AlInV2O8 (C2/m, No. 12) | PET-OMAD-S (machine-learned potential) | aggregate shear-wave velocity V_S 3.493 km/s | elastic Debye temperature θ_D 503.2 K
In2GaAl2As5 (I-4m2, No. 119) | PBEsol | aggregate shear-wave velocity V_S 2.639 km/s | elastic Debye temperature θ_D 300.0 K
PtRuCuAl (P42/mmc) | PBEsol | aggregate shear-wave velocity V_S 2.684 km/s | elastic Debye temperature θ_D 379.5 K
Ga5AlP4As2 (P3m1, No. 156) | PBEsol | aggregate shear-wave velocity V_S 3.314 km/s | elastic Debye temperature θ_D 395.1 K
In2Al2SbAs3 (Cm, No. 8) | PBEsol | aggregate shear-wave velocity V_S 2.480 km/s | elastic Debye temperature θ_D 274.9 K
Al7P2As5 (R3m, No. 160) | PBEsol | aggregate shear-wave velocity V_S 3.509 km/s | elastic Debye temperature θ_D 414.0 K
CdHgZn4Se2Te4 (C2, No. 5) | MACE-MPA-0 (machine-learned potential) | aggregate shear-wave velocity V_S 1.768 km/s | elastic Debye temperature θ_D 189.7 K
MnFe2Al3 (P4/mmm, No. 123) | PBEsol | aggregate shear-wave velocity V_S 4.166 km/s | elastic Debye temperature θ_D 604.8 K